rev-vdW-DF2 gives the dissociation of IrO(acac)* into Ir(acac)* and O* on Ir(100) (acac: acetylacetonate) (remark: this method puts whole depositions too far uphill) a reaction energy for separately adsorbed reactants and products of -0.23 eV.

HSE06 predicts that Ge on Al's site next to Zn on Al's site in wurtzite AlN in P63mc (in its lowest form at each charge) (remark: the pair may not be bound; not checked against measurements) has an algebraically smallest eigenvalue of Pij, the elastic dipole tensor, in the -2 charge state with EF at the valence-band edge (positive if the crystal expands) of 13.2 eV, an elastic dipole P_mid (intermediate eigenvalue, positive for outward expansion of the crystal), charge -2, EF = VBM of 20.6 eV and a P1 in the -2 charge state for EF = Ev (elastic dipole principal values ordered P1 ≥ P2 ≥ P3, positive for dilatation of the crystal) of 21.5 eV.

r2SCAN ΔSCF on r2SCAN+rVV10 geometries gives a surface Al atom (bonded to 3 O, and to P of the adsorbate; 0.2 Å above the adsorbate-free surface's top heavy atom) beside intact adsorbed PCl3 on clean α-Al2O3(0001) surface (at a coverage of 0.73/nm²) (remark: its lab check passed, but had no case like this; at best metastable, as a reacted form is lower) an Al 2p3/2 binding energy shift relative to the substrate peak of -0.27 eV, an initial-state Al 2p3/2 chemical shift referenced to the substrate signal of -0.42 eV and a relaxation contribution to the Al 2p3/2 chemical shift with respect to the substrate peak of 0.15 eV.

rev-vdW-DF2 gives CH3CHI adsorbed on Ru(0001) precovered with 2.9 tmm per nm² (1.02 nm² cell, tmm: trimethylenemethane) a net Bader charge of the adsorbate of -0.16 e, a change in surface work function after adsorption of -0.23 eV and a highest unscaled harmonic adsorbate frequency ω_max of 3012 cm⁻¹.

HSE06-D3(BJ)//r2SCAN+rVV10 predicts that the reaction O-H* + SiH3(NiPr2) → O-SiH3* + HNiPr2 (first ligand exchange) on hydroxylated MgO(111), with 13.1 bridging OH per nm² (calculated in a cell of 0.91 square nanometers) (remark: r2SCAN+rVV10 missed its lab check on barriers; a higher saddle may lie on the way; a lower path may exist) has an energy barrier relative to the adsorbed reactants of 0.76 eV, an energy of the transition state with respect to the infinitely separated reactants of 0.03 eV, a reverse barrier from the adsorbed products of 1.94 eV and a maximum rise in energy from any state to a later one on the full reaction and desorption profile of 0.76 eV.

r2SCAN predicts that a Ga atom (bonded to 5 O; 2.90 Å from the defect) at interstitial H (charge -1; as a hydroxyl; nearest metals Ga at 2.4 Å, Ga at 2.5 Å, Ga at 2.6 Å, Ga at 2.6 Å and Ga at 2.9 Å) in amorphous ternary oxide containing gallium and zinc in a mole ratio of 5 to 1 (remark: not checked against measurements; a learned potential made the glass; metals trap two of the electrons; includes a lasting rearrangement of the glass; without the cell's charged background, about 0.2 eV higher per unit of positive charge; with the core hole its sign may differ) has a ΔEB(Ga 1s, initial state) with respect to the pristine-film Ga average of 0.27 eV and an initial-state chemical shift of the Ga 1s XPS binding energy from the same atom's defect-free value of 0.20 eV.

r2SCAN+rVV10 predicts that a bilayer of GaSe-type Ga2SeTe (Se-Ga-Ga-Te from the bottom) on SnSe2 in AbC CaaC stacking (stacking listed bottom to top, anions in uppercase, layers strained to a common in-plane lattice constant) (remark: not checked against measurements) has an energy relative to AbC AbbA stacking of 82.81 meV per unit cell, a distance from the top atomic plane of the lower layer to the bottom atomic plane of the upper layer of 3.925 Å and a potential step (top vacuum minus bottom vacuum) of 383.2 mV.

PBEsol on r2SCAN geometries predicts that an Re atom dissolved interstitially in amorphous Ni50Zr50 (starting positions at the largest voids, after relaxation, mean over sites) (remark: not checked against measurements; a learned potential made the glass; some hops end in hardly any well; other atoms move most in some hops) has an E_sol at the saddle point of the easiest hop, referenced to bulk Re of 1.52 eV.

r2SCAN+rVV10 on r2SCAN geometries predicts that cleavage along the (10-11) plane of MoSi2 in P6222 (C40 structure, split-layer cut (one plane's atoms distributed over both sides), symmetric Si termination) (remark: not checked against measurements; r2SCAN probably overstates the clean faces' magnetism; treated as a metal, though r2SCAN gives it a small gap; this cut was chosen for its relaxed work, and a flat one may break fewer bonds) has an unrelaxed work of separation (both surfaces combined) of 5.34 J m-2 and a maximum traction under rigid separation (estimated at the r2SCAN peak-traction opening) of 37.2 GPa.

PBEsol on r2SCAN geometries gives vacancy-mediated molybdenum diffusion in Ta2AlC in P63/mmc (substituting for Al, as a complex with a vacant Al site) (remark: not checked against measurements; activation energies built on it missed their lab check) an in-plane migration barrier, (001) plane of 1.29 eV and a maximum saddle-point energy of the dopant-moving jumps, with the lowest dopant–vacancy pair as zero of 1.29 eV.

ωB97X-D3(BJ) predicts that the gas-phase TS for protolytic formation of Al(CH3CH2O)(CH3)Cl from Al(CH3)2Cl and CH3CH2OH with release of CH4 (singlet PES) has a H-C distance (forming bond) of 1.46 Å and a H–C Mayer bond order (forming bond) of 0.40.

LAK + Landauer transport predicts that F at the Σ9 (114)[1-10] symmetric tilt grain boundary in fcc Rh (substituting for Rh, 3.26 solute atoms per nm²) (remark: the same calculation in r2SCAN missed its lab check on pure metals' clean boundaries; the solute changed the boundary's structure; may not be converged) has a ΔRA relative to the clean boundary of 0.098 fΩ m², an AR of 0.498 fΩ m², a R̄ of 54.3 % and a Landauer conductance per unit area of 1.092 ×10¹⁵ S/m².

PBE0-D3(BJ)/SMD//B3LYP-D4 with no outer waters gives the aqueous conversion of [TeOF(OH)2]⁻ (seesaw, singlet) to [TeO2F]⁻ (trigonal pyramidal, singlet) (water gained or lost referenced to the liquid) (remark: not checked against measurements) a standard ΔG at 25 °C of 11.2 kJ mol⁻¹.

rev-vdW-DF2 gives loss of one Cl atom from adsorbed NiCl2 to the surface, forming NiCl* and Cl*, on Al-terminated Ni2Al3(10-11) (remark: it probably has a faster way to split) a TS Ni···Cl distance (bond cleavage) of 2.96 Å, a TS imaginary mode frequency with a frozen slab (absolute value) of 67 cm⁻¹, a q_Bader(ads) at the TS of -2.99 e and a ΔZPE‡ (forward) of -0.01 eV.

PBEsol predicts that the band of the antisymmetric C-H stretch of CH3 bonded to three Mo (one mode per cell) at the reacting site after the step OMe* → O* + CH3* (earlier: OMe is adsorbed alone) on bare Mo(110) (1.1 nm² cell) (remark: such values missed their lab check in r2SCAN+rVV10; the product may have lower forms) has a harmonic frequency of 2583 cm⁻¹.

r2SCAN ΔSCF on r2SCAN+rVV10 geometries predicts that a surface Si atom (bonded to 3 Si, and to Br of the adsorbate; 0.2 Å above the adsorbate-free surface's top heavy atom) beside reacted HBr (split into Br (on Si) and H (on Si)) on bare 2×2 adatom–rest-atom reconstructed (111) face of Si (at a coverage of 0.65/nm²) (remark: its lab check passed, but had no case like this; the real surface's full reconstruction is left out; other products may be lower) has an EB(Si 2p3/2) (adsorbate-free surface E_vac = 0, calibrated to one experimental line) of 105.01 eV, a Si 2p3/2 binding energy shift relative to the substrate peak of 0.94 eV, an initial-state Si 2p3/2 chemical shift referenced to the substrate signal of 0.98 eV and a relaxation contribution to the Si 2p3/2 chemical shift with respect to the substrate peak of -0.04 eV.